DFT results

Task: estimate the diffusion Monte Carlo on cohesion (with LDA's fixed nodes, against r²SCAN) result for NaC6H3O4N2·2H2O (P-1).
Answer: correction by diffusion Monte Carlo to the cohesive energy -0.03 eV per atom

Task: estimate the diffusion Monte Carlo on cohesion (with LDA's fixed nodes, against r²SCAN) result for strontium hydroxyfluoride (Pmn2₁).
Answer: correction by diffusion Monte Carlo to the cohesive energy -0.05 eV per atom

Task: estimate the diffusion Monte Carlo on cohesion (with LDA's fixed nodes, against r²SCAN+rVV10) result for cyclododecasulfur (sulfur).
Answer: correction by diffusion Monte Carlo to the cohesive energy -0.17 eV per atom

Q: What does diffusion Monte Carlo on cohesion (with LDA's fixed nodes, against r²SCAN+rVV10) give for Al₂CS (I4̄2d)?
A: The correction by diffusion Monte Carlo to the cohesive energy is -0.14 eV per atom.

Task: estimate the diffusion Monte Carlo on cohesion (with LDA's fixed nodes, against r²SCAN) result for NaBaBO₃ (C2/m).
Answer: correction by diffusion Monte Carlo to the cohesive energy -0.05 eV per atom

Task: estimate the diffusion Monte Carlo on cohesion (with LDA's fixed nodes, against r²SCAN+rVV10) result for Li₂CaI₄ (Cmmm).
Answer: correction by diffusion Monte Carlo to the cohesive energy -0.07 eV per atom

Task: estimate the diffusion Monte Carlo on cohesion (with LDA's fixed nodes, against r²SCAN) result for KMgP (P4/nmm).
Answer: correction by diffusion Monte Carlo to the cohesive energy -0.05 eV per atom

Q: What does diffusion Monte Carlo on cohesion (with LDA's fixed nodes, against r²SCAN) give for RbHCl₂ (I4/mcm)?
A: The correction by diffusion Monte Carlo to the cohesive energy is 0.03 eV per atom.

Task: estimate the diffusion Monte Carlo on cohesion (with LDA's fixed nodes, against r²SCAN+rVV10) result for NH₄HCO₂ (Pc).
Answer: correction by diffusion Monte Carlo to the cohesive energy -0.02 eV per atom

Q: What does diffusion Monte Carlo on cohesion (with LDA's fixed nodes, against r²SCAN+rVV10) give for arsenic pentasulfide (Fdd2)?
A: The correction by diffusion Monte Carlo to the cohesive energy is -0.24 eV per atom.

Q: What does diffusion Monte Carlo on cohesion (with LDA's fixed nodes, against r²SCAN+rVV10) give for SrMg₂P₂ (P3̄m1)?
A: The correction by diffusion Monte Carlo to the cohesive energy is -0.25 eV per atom.

Q: What does diffusion Monte Carlo on cohesion (with LDA's fixed nodes, against r²SCAN) give for Sc₆TeO₁₂ (R3̄)?
A: The correction by diffusion Monte Carlo to the cohesive energy is -0.16 eV per atom.

Task: estimate the diffusion Monte Carlo on cohesion (with LDA's fixed nodes, against r²SCAN) result for NaI₃O₈ (P4̄).
Answer: correction by diffusion Monte Carlo to the cohesive energy -0.18 eV per atom

Task: estimate the diffusion Monte Carlo on cohesion (with LDA's fixed nodes, against r²SCAN+rVV10) result for Ba₂SrO₃ (P3̄m1).
Answer: correction by diffusion Monte Carlo to the cohesive energy -0.29 eV per atom

Task: estimate the diffusion Monte Carlo on cohesion (with LDA's fixed nodes, against r²SCAN+rVV10) result for Ca₂(CN₂)I₂ (C2/m).
Answer: correction by diffusion Monte Carlo to the cohesive energy -0.17 eV per atom

Q: What does diffusion Monte Carlo on cohesion (with LDA's fixed nodes, against r²SCAN+rVV10) give for C₆H₄BO₂Br (C2/c)?
A: The correction by diffusion Monte Carlo to the cohesive energy is -0.07 eV per atom.

Q: What does diffusion Monte Carlo on cohesion (with LDA's fixed nodes, against r²SCAN+rVV10) give for AsS₂ (P2₁)?
A: The correction by diffusion Monte Carlo to the cohesive energy is -0.23 eV per atom.

Task: estimate the diffusion Monte Carlo on cohesion (with LDA's fixed nodes, against r²SCAN) result for CsSrPO₄ (P2₁/m).
Answer: correction by diffusion Monte Carlo to the cohesive energy -0.05 eV per atom

Q: What does diffusion Monte Carlo on cohesion (with LDA's fixed nodes, against r²SCAN+rVV10) give for ZrSe3 (P21/m)?
A: The correction by diffusion Monte Carlo to the cohesive energy is -0.08 eV per atom.

Task: estimate the diffusion Monte Carlo on cohesion (with LDA's fixed nodes, against r²SCAN) result for antifluorite rubidium monoxide.
Answer: correction by diffusion Monte Carlo to the cohesive energy 0.05 eV per atom

Task: estimate the diffusion Monte Carlo on cohesion (with LDA's fixed nodes, against r²SCAN+rVV10) result for LiSrB3S6 (Cc).
Answer: correction by diffusion Monte Carlo to the cohesive energy -0.11 eV per atom

Q: What does diffusion Monte Carlo on cohesion (with LDA's fixed nodes, against r²SCAN) give for BaMg₂O₃ (Immm)?
A: The correction by diffusion Monte Carlo to the cohesive energy is -0.14 eV per atom.

Q: What does diffusion Monte Carlo on cohesion (with LDA's fixed nodes, against r²SCAN) give for barium tetragermanate-type BaSi₄O₉ (P321)?
A: The correction by diffusion Monte Carlo to the cohesive energy is -0.01 eV per atom.

Task: estimate the diffusion Monte Carlo on cohesion (with LDA's fixed nodes, against r²SCAN) result for Cs₂Ba₂O₃ (R3̄m).
Answer: correction by diffusion Monte Carlo to the cohesive energy -0.06 eV per atom